DFT results

Calculations on a neutral Y vacancy (VY) in Y3IrRhPtZn3 (P3) (27-atom cell, from the pure elements) with optB88-vdW (remark: doubtful: it includes the strain energy of another functional's geometry) yield a defect formation energy of 3.62 eV.